{"compound": "Al8La3Sr", "space_group": "No. 8", "system": "V_La (q = 0) (next to 12 Al, 1 La and 3 Sr), supercell of 36 atoms", "method": "r²SCAN", "density of states within about 0.4 eV of the Fermi energy [states/eV per atom]": 0.513}
{"compound": "GaAu2Y3", "space_group": "No. 123", "system": "Ca_Y (next to 4 Au and 4 Ga), 1 in every 12 substituted", "method": "GGA-PBEsol", "density of states within about 0.4 eV of the Fermi energy [states/eV per atom]": 0.628}
{"compound": "SnIr2SrSb", "space_group": "No. 129", "system": "As_Sn, with 12.5% arsenic", "method": "MGGAC", "density of states within about 0.4 eV of the Fermi energy [states/eV per atom]": 0.533}
{"compound": "Pd3AgCu2", "space_group": "P4/mmm", "system": "neutral H interstitial, 24-atom cell", "method": "optB86b-vdW", "density of states within about 0.4 eV of the Fermi energy [states/eV per atom]": 0.874}
{"compound": "NiPdCo2", "space_group": "No. 119", "system": "V_Pd (q = 0), supercell of 32 atoms", "method": "r²SCAN", "density of states within about 0.4 eV of the Fermi energy [states/eV per atom]": 0.862, "spin polarization near E_F [%]": -69.60, "M_tot per cell [Bohr magnetons]": 39.5, "highest spin magnetic moment among all atomic sites [Bohr magnetons]": 2.123}
{"compound": "GaAgV", "space_group": "No. 129", "system": "Ti_V, 1 in every 8 substituted", "method": "GAM", "density of states within about 0.4 eV of the Fermi energy [states/eV per atom]": 0.533}
{"compound": "palladium silicide (Pd2Si)", "space_group": "No. 225", "system": "Ga_Si, 1 in every 8 substituted", "method": "GGA-PBEsol", "density of states within about 0.4 eV of the Fermi energy [states/eV per atom]": 0.442}
{"compound": "In2Rh3Ti", "space_group": "No. 123", "system": "Nb_Ti, 1 in every 4 substituted", "method": "GGA-PBEsol", "density of states within about 0.4 eV of the Fermi energy [states/eV per atom]": 0.652}
{"compound": "Ru5V4Zr", "space_group": "No. 123", "system": "H_i (q = 0), supercell of 40 atoms", "method": "r²SCAN", "density of states within about 0.4 eV of the Fermi energy [states/eV per atom]": 1.016}
{"compound": "Bi5GaBa2", "space_group": "No. 107", "method": "DFT-LDA", "density of states within about 0.4 eV of the Fermi energy [states/eV per atom]": 0.512}
{"compound": "Zn2Cu2Sr3As4", "space_group": "No. 164", "system": "Cu_As (q = 0) (3-fold site), supercell of 33 atoms", "method": "GGA-PBEsol", "density of states within about 0.4 eV of the Fermi energy [states/eV per atom]": 0.212}
{"compound": "Sc5Se4", "space_group": "No. 87", "system": "V_Se (q = 0), supercell of 27 atoms", "method": "r2SCAN+SOC", "density of states within about 0.4 eV of the Fermi energy [states/eV per atom]": 0.871}
{"compound": "211 MAX phase AlTi2C", "system": "Si_Ti, 1 in every 16 substituted", "method": "r2SCAN+D3(BJ)-ATM", "density of states within about 0.4 eV of the Fermi energy [states/eV per atom]": 0.369}
{"compound": "Nb2TiVO8", "space_group": "Cmmm", "method": "GGA-PBEsol", "density of states within about 0.4 eV of the Fermi energy [states/eV per atom]": 0.457, "spin polarization near E_F [%]": 55.17, "Hill-averaged shear modulus G_H [GPa]": 98.10, "Hill Young's modulus E_H [GPa]": 257.5, "highest spin magnetic moment among all atomic sites [Bohr magnetons]": 1.430, "polycrystalline Poisson's ratio ν (Hill average)": 0.312}
{"compound": "Sc2ZnGa", "space_group": "Fm-3m", "method": "DFT-LDA", "density of states within about 0.4 eV of the Fermi energy [states/eV per atom]": 0.663}
{"compound": "CoNi3Cu2Al6", "space_group": "P4mm", "method": "r2SCAN+rVV10", "density of states within about 0.4 eV of the Fermi energy [states/eV per atom]": 0.311, "spin polarization near E_F [%]": 2.48, "highest spin magnetic moment among all atomic sites [Bohr magnetons]": 0.774}